DFT results

free-standing (010) slab of antipolar orthorhombic (Pbca) Hf<sub>0.5</sub>Zr<sub>0.5</sub>O<sub>2</sub> with 6 cation layers, indexed with a = 10.0 Å, b = 5.2 Å, c = 5.1 Å, alternating Hf/Zr layers, coverage of 2 HF per 51 Å² surface cell on each side; one-shot HSE06 on r²SCAN+rVV10 orbitals and geometries (remark: not checked against measurements; sensitive to the arrangement of H; the k-mesh can miss a band edge); ionisation energy (face with the higher vacuum level): 8.38 eV; ionisation energy (face with the lower vacuum level): 8.31 eV; electron affinity (face with the higher vacuum level): 2.86 eV; electron affinity (face with the lower vacuum level): 2.79 eV; theoretical band gap (counting any surface states): 5.52 eV
free-standing (100) slab of polar orthorhombic (Pca21) ZrO<sub>2</sub> with 6 cation layers, polar axis c, 1×2 cell, bare, doped with 1 Ta for Zr and 1 N for O per 51 Å² cell, dopants in the middle layers; one-shot HSE06 on r²SCAN+rVV10 orbitals and geometries (remark: not checked against measurements; the doped film is only metastable; the k-mesh can miss a band edge); ionisation energy (mean of both faces): 8.18 eV; electron affinity (mean of both faces): 3.16 eV; theoretical band gap (counting any surface states): 5.03 eV
a free-standing (010) film of 6 cation layers cut from antipolar orthorhombic (Pbca) HfO2, indexed on a 10.0 × 5.2 × 5.0 Å cell, with 2 × (O replaced by 2 F) on each face per 50 Å² cell; one-shot HSE06 on r²SCAN+rVV10 orbitals and geometries (remark: not checked against measurements; the k-mesh can miss a band edge); ionisation energy (mean of both faces): 9.00 eV; electron affinity (mean of both faces): 2.94 eV; theoretical band gap (counting any surface states): 6.06 eV
freestanding (001)-oriented monoclinic ZrO<sub>2</sub> (P21/c) thin film with a thickness of 6 cation layers, 2×1 cell, bare, 1 Al_Zr + 1 H_i per 54 Å² cell, dopants in the second cation layer; r²SCAN+rVV10 (remark: not checked against measurements; the k-mesh can miss a band edge); ionisation energy (face near the dopants): 8.00 eV; ionisation energy (far face): 8.11 eV; electron affinity (face near the dopants): 3.67 eV; electron affinity (far face): 3.79 eV; theoretical band gap (counting any surface states): 4.32 eV
free-standing (001) slab of polar orthorhombic (Pca21) Hf<sub>0.5</sub>Zr<sub>0.5</sub>O<sub>2</sub> with 6 cation layers, P along c, Hf and Zr in alternate planes, 1×2 periodicity, 2 OH⁻ on the positive polar surface and 2 H⁺ on the negative polar surface, doping 1 Ca_Hf and 1 V_O per 53 Å², dopant sites in the top cation layer of the negative polar surface; r²SCAN+rVV10 (remark: not checked against measurements; sensitive to the arrangement of H; the k-mesh can miss a band edge); ionisation energy (polarization's positive face): 6.68 eV; ionisation energy (polarization's negative face): 6.53 eV; electron affinity (polarization's positive face): 2.65 eV; electron affinity (polarization's negative face): 2.50 eV; theoretical band gap (counting any surface states): 4.03 eV
freestanding (-111)-oriented monoclinic ZrO<sub>2</sub> (P21/c) thin film with a thickness of 6 cation layers, with 2 H2O taken up on each face, doped with 1 La for Zr and 1 interstitial H per 44 Å² cell, dopants in the second cation layer; one-shot HSE06 on r²SCAN+rVV10 orbitals and geometries (remark: not checked against measurements; sensitive to the arrangement of H; the k-mesh can miss a band edge); ionisation energy (face near the dopants): 7.12 eV; ionisation energy (far face): 7.36 eV; electron affinity (face near the dopants): 1.72 eV; electron affinity (far face): 1.96 eV; theoretical band gap (counting any surface states): 5.40 eV
a free-standing (111) film of 6 cation layers cut from monoclinic (P21/c) Hf0.5Zr0.5O2, Hf and Zr in alternate planes, bare, doped with 2 Gd for Hf and 1 O vacancy per 49 Å² cell, dopants in the second cation layer; one-shot HSE06 on r²SCAN+rVV10 orbitals and geometries (remark: not checked against measurements; the k-mesh can miss a band edge; 4f levels left out); ionisation energy (face near the dopants): 7.12 eV; ionisation energy (far face): 7.92 eV; electron affinity (face near the dopants): 2.14 eV; electron affinity (far face): 2.94 eV; theoretical band gap (counting any surface states): 4.98 eV
free-standing (111) slab of polar orthorhombic (Pca21) HfO<sub>2</sub> with 6 cation layers, c-axis polarization, 1×2 cell (90 Å²) containing 1 O vacancy and 2 La in place of Hf, the dopants in the outermost cation plane on the P+ side, with 2 OH⁻ adsorbed on P+ and 2 H⁺ on P−; one-shot HSE06 on r²SCAN+rVV10 orbitals and geometries (remark: not checked against measurements; sensitive to the arrangement of H; the k-mesh can miss a band edge); ionisation energy (polarization's positive face): 7.16 eV; ionisation energy (polarization's negative face): 7.05 eV; electron affinity (polarization's positive face): 1.17 eV; electron affinity (polarization's negative face): 1.06 eV; theoretical band gap (counting any surface states): 5.99 eV